With DFT (r2SCAN), we obtain for Y₂Rh₅B₂Sb (#127) a states at the Fermi level per eV per atom of its element (Y 4d) of 0.17, a states at the Fermi level per eV per atom of its element (Rh 4d) of 0.33, a states at the Fermi level per eV per atom of its element (B 2p) of 0.11, a states at the Fermi level per eV per atom of its element (Sb 5s) of 0.072 and a states at the Fermi level per eV per atom of its element (Sb 5p) of 0.20.
Calculations on CuMnP₂Se₆ (#5) with r2SCAN+rVV10 yield a states at the Fermi level per eV per atom of its element (Cu 3d) of 0.74, a states at the Fermi level per eV per atom of its element (Mn 3d) of 0.26, a states at the Fermi level per eV per atom of its element (P 3p) of 0.018 and a states at the Fermi level per eV per atom of its element (Se 4p) of 0.35.
With DFT (r2SCAN), we obtain for V₅B₂P (#140) a states at the Fermi level per eV per atom of its element (V 3d) of 0.39, a states at the Fermi level per eV per atom of its element (B 2p) of 0.030 and a states at the Fermi level per eV per atom of its element (P 3p) of 0.014.
Calculations on Mn₃CoAs₄ (#10) with DFT (r2SCAN) yield a states at the Fermi level per eV per atom of its element (Mn 3d) of 0.31, a states at the Fermi level per eV per atom of its element (Co 3d) of 0.39, a states at the Fermi level per eV per atom of its element (As 4s) of 0.030 and a states at the Fermi level per eV per atom of its element (As 4p) of 0.29.
Calculations on Zn4InAs3 (R-3m) with DFT (r2SCAN) yield a states at the Fermi level per eV per atom of its element (Zn 3d) of 0.003, a states at the Fermi level per eV per atom of its element (In 5s) of 0.085, a states at the Fermi level per eV per atom of its element (In 5p) of 0.13, a states at the Fermi level per eV per atom of its element (As 4s) of 0.011 and a states at the Fermi level per eV per atom of its element (As 4p) of 0.10.
With DFT (r2SCAN), we obtain for Mn₂Au₆Ga (#136) a states at the Fermi level per eV per atom of its element (Mn 3d) of 0.33, a states at the Fermi level per eV per atom of its element (Au 5d) of 0.078, a states at the Fermi level per eV per atom of its element (Ga 4s) of 0.088 and a states at the Fermi level per eV per atom of its element (Ga 4p) of 0.50.
Calculations on HfGeS (#129) with DFT (r2SCAN) yield a states at the Fermi level per eV per atom of its element (Hf 5d) of 0.25, a states at the Fermi level per eV per atom of its element (Ge 4s) of 0.027, a states at the Fermi level per eV per atom of its element (Ge 4p) of 0.053 and a states at the Fermi level per eV per atom of its element (S 3p) of 0.029.
Calculations on SmNiZn (#189) with DFT (r2SCAN) yield a states at the Fermi level per eV per atom of its element (Sm 5d) of 0.89, a states at the Fermi level per eV per atom of its element (Ni 3d) of 0.44 and a states at the Fermi level per eV per atom of its element (Zn 3d) of 0.009.